Calculated properties

| crystal | system | method | remark | final-state energy E_FS measured from the neutral passivated site and gas-phase H2 at infinite separation [eV] |
|---|---|---|---|---|
| N(Ga)2(Al) dangling-bond defect near the interfaces of Si3N4 with the polar faces of Al0.25Ga0.75N | 1.0 Å into the Al0.25Ga0.75N from interface 2, the N face, (000-1), of Al0.25Ga0.75N against Si3N4, total charge 0, reaction: N-H + H′2 → N-H′ + HH′ | HISS | one path at one site in one model; an end point may not be fully relaxed; the path dips below its end; not checked against measurements | 0.81 |